DFT results

crystal	space group	case	theory	surface energy γ [J/m²]
In$_5$N$_2$AsSb$_2$(010)	Cm	t$_{film}$ = 6.0 Å	DFT (PBEsol)	0.54